We ran r2SCAN-D4/SMD//B3LYP-D4 on Si–O hydrolysis of SiGe oxide by liquid water (cluster model: Si(OH)3-OGe(OH)3) (neat H₂O, associative path, 3 added explicit H₂O) (remark: this method missed its lab check; the change with temperature is unreliable) and found that its log10 k (Eyring, per bond, k in s⁻¹, 80 °C, pure water) is 2.1 and its log10 k (Eyring, per bond, k in s⁻¹, 160 °C, pure water) is 1.9.
When the cleavage of the Si–Si bond in the Si cluster model Si(SiH3)2(OH)-SiH3 by HF in water (no further explicit waters, etchant at 1 mol/L, direct path with no adduct) is calculated with ωB97M-V/C-PCM//B3LYP-D4 (remark: this method missed its lab check; the change with temperature is unreliable), the log10 of the per-bond transition state theory rate in s⁻¹ at 80 °C in 1 M etchant is -12.2.